Computed values

According to G0W0@ωB97X-D3(BJ)//ωB97X-D3(BJ), gaseous Rh(EtCp)2 (name: bis(ethylcyclopentadienyl)rhodium) (remark: not checked against measurements) has a binding energy of occupied level 1 counted down from the HOMO, degenerate levels counted once of 4.8 eV, a binding energy of occupied level 2 counted down from the HOMO, degenerate levels counted once of 7.7 eV, a binding energy of occupied level 3 counted down from the HOMO, degenerate levels counted once of 8.0 eV, a binding energy of occupied level 4 counted down from the HOMO, degenerate levels counted once of 8.1 eV, a binding energy of occupied level 5 counted down from the HOMO, degenerate levels counted once of 8.2 eV and a binding energy of occupied level 6 counted down from the HOMO, degenerate levels counted once of 8.3 eV. At the HSE06 on r2SCAN geometries level, a Ga atom (bonded to 4 O; 3.28 Å from the defect) at an O vacancy (charge 0; the missing O was bonded to 1 In, 1 Ga and 1 Zn; nearest metals Ga at 1.5 Å, In at 1.8 Å, Zn at 2.5 Å, Ga at 3.3 Å and Ga at 3.5 Å) in non-crystalline In–Ga–Zn oxide with [In]:[Ga]:[Zn] = 1:4:1 (remark: such values missed their lab check; a learned potential made the glass) shows a ⁷¹Ga C_Q of -20.5 MHz. According to RPBE//r2SCAN+rVV10, the etch step (*Si)3Si(CH3) + HF(g) + H2O(g) → (*Si)2SiF(CH3) + *SiH + H2O(g) (HF breaking the Si-Si back bond, with H2O as the proton's relay) on silicon (111) with a full monolayer of CH₃, one on each top-layer atom (simulation box with 1.15 nm² in-plane area) (remark: not checked against measurements) has a ΔE_r for the most favorable site identified (isolated reactants → isolated products) of 0.71 eV. At the HSE06 level, H at an interstitial site paired with Hf-site Y in HfO₂ (space group No. 29) (charge +1, spin 1/2, about C1 symmetry, nucleus: Y with 8 O at 2.14 to 3.06 Å and 1 H at 2.75 Å, part of the defect, 2.39 Å from the atom with the most spin) (remark: the electron may be partly the host's own) shows a spin density integrated over the atom's Voronoi cell of -0.001 electrons and an atomic d spin population ρ_d (PAW sphere) of -0.002 electrons. At the r2SCAN+rVV10 level, the band of the wag of CH2 bonded to C and N (mixed with the umbrella of CH3 bonded to C; 2 modes per cell) at the reacting site before the step N-Hf(NH2)(NEtMe)2* + NH3 → N-Hf(NH2)2(NEtMe)* + HNEtMe (earlier: Hf(NEtMe)4 binds at N-H and loses NEtMe as HNEtMe, then NH3 replaces the grafted group's NEtMe with NH2, releasing HNEtMe) on β-Si3N4(0001) with 6.0 NH2 and 6.0 NH per nm² (1.5 nm² cell) (remark: such values missed their lab check in r2SCAN+rVV10) shows an intensity-weighted band center in the harmonic approximation of 1385 1/cm. According to LAK on r2SCAN geometries, a Ga atom (bonded to 4 O; 2.36 Å from the defect) at interstitial H (charge -1; as a hydroxyl; nearest metals Ga at 2.4 Å, In at 2.4 Å, In at 2.5 Å, In at 2.7 Å and In at 3.5 Å) in amorphous In-Ga oxide (In:Ga = 3:1) (remark: such values missed their lab check; a learned potential made the glass; metals trap two of the electrons, and in HSE06 such forms are almost never as stable as charge +1; includes a lasting rearrangement of the glass) has a ⁷¹Ga C_Q of 25.3 MHz. At the r2SCAN on PBEsol geometries level, oxygen atoms inserted at random interstitial positions in Co₂Si (space group No. 62) (c = 12.0/100 per lattice site, FM starting guess) (remark: any ferromagnetism of this host is weak, and may not be real; this functional tends to overestimate metals' moments) shows a mean absolute local magnetic moment of 0.64 μB and a maximum absolute atomic magnetic moment of 1.58 μB. According to HSE06, Ti-site vanadium in anatase TiO₂ (space group No. 141) (net magnetization 1 μB (q = 0), 2 μB (q = -1)) (remark: such energies were too low in their lab check) has a vertical photoionisation energy for electron release from charge state -1 of 1.68 eV. At the HSE06+D3(BJ) level, an O vacancy with 2 N in place of 2 O beside it near the interface of amorphous HfO2 on monolayer MoS2 (1.1 angstroms inside the HfO₂ (amorphous) from interface 1) (remark: one site in one model; involves a charge at which two N have bonded as N2 or its anion; the defect moves or rebonds away from this site) shows a total spin magnetic moment (q = +2) of 0.00 μB. According to r2SCAN on HSE06 geometries, a B-site vacancy paired with a N-on-B antisite in h-BN (space group No. 194) (at the measured lattice, charge +1, spin 1, about C2v symmetry, nucleus: N with 3 B at 1.42 to 1.44 Å, 2.91 Å from the atom with the most spin, mean of 2 alike) has an e²Qq/h (¹⁴N) of -0.18 MHz and a spin density integrated over the atom's Voronoi cell of 0.026 electrons. According to binary-encounter-Bethe (BEB) theory on G0W0 levels//ωB97X-D3(BJ), gaseous RhCp(CO)(PH3) (name: carbonyl(cyclopentadienyl)(phosphine)rhodium) (remark: not checked against measurements) has a Maxwellian electron-impact ionization rate coefficient at T_e = 2 eV of 1.7e-15 m³/s, a Maxwellian electron-impact ionization rate coefficient at T_e = 3 eV of 9.6e-15 m³/s, a Maxwellian electron-impact ionization rate coefficient at T_e = 5 eV of 4.8e-14 m³/s and a Maxwellian electron-impact ionization rate coefficient at T_e = 10 eV of 2.1e-13 m³/s. According to PBEsol, polar orthorhombic Hf₀.₅Zr₀.₅O₂ (space group Pca2_1) with 9.38% of the cations replaced by Y and 9.38% by V (zero stress, single Hf₁₃Zr₁₃Y₃V₃O₆₄ SQS, homogeneous polarization switching via Pbcm, O ions crossing the cation planes) (remark: the same calculation in r2SCAN+rVV10 missed its lab check; the polar phase is strongly distorted; real films switch at far lower fields) has an E_c,int from the path's maximum slope, forward direction of 13.4 MV/cm and a theoretical intrinsic coercivity from the steepest slope of the polarization-reversal path, backward of 8.2 MV/cm. At the RPBE//r2SCAN+rVV10 level, the reaction PH3(g) → PH2* + H* (dissociative adsorption) at two atoms of one trimer (bare As and bare As) on bare InAs(111)B-(2×2) (slab model with a 1.92 nm² lateral cell) (remark: r2SCAN+rVV10 missed its lab check on barriers; other bonds change too) shows an activation energy of the reverse reaction of 0.53 eV. According to harmonic transition-state theory on rev-vdW-DF2, the reaction Al(iPr-amd)(C2H5)* → Al(iPr-amd)* + C2H5* on Al/Cu-terminated η2-CuAl(001) (axes b < c < a) (iPr-amd: N,N'-diisopropylacetamidinate) (remark: this method missed its lab check on barriers) has a log10 k_f(200 °C) in s⁻¹ of 4.5, a log10 k_f(300 °C) in s⁻¹ of 6.6, a log10 k_f(400 °C) in s⁻¹ of 8.0 and a log10 k_b (s⁻¹ per site, unit coverages) at 300 °C of 9.4. At the PBEsol ΔSCF on r2SCAN geometries level, Ga-site Ta in CuAu-I ordered In₀.₅Ga₀.₅As (In and Ga in alternate (001) planes (the real alloy is mostly random), charge +2, atom: As with 1 Ta at 2.47 Å, 1 Ga at 2.56 Å and 2 In at 2.70 Å, 2.5 Å from the defect) (remark: such values missed their lab check; one k-point can split like atoms by about 0.3 eV; less sure, as charge may have moved towards the hole) shows an As 3d core-level shift relative to the perfect crystal of 0.42 eV. According to r2SCAN+rVV10, the etch step (*O)2SiF2 + HCl(g) → (*O)SiClF2 + *OH (HCl breaking the Si-O back bond; once the site has reacted with 1 HF) on amorphous SiO2 with 4.1 F per nm² (at the Si that starts bonded to F at 1.56, F at 1.57, O at 1.60 and O at 1.60 Å, whose 1.60 Å bond breaks, 1.45 nm² cell) (remark: one patch of a glass that a learned potential made; one site of one small amorphous model; the surface is metastable, as it has a lower form) has a r(Si–Cl) (newly formed bond, product) of 2.01 Å and a r(O–H) (newly formed bond, product) of 0.96 Å.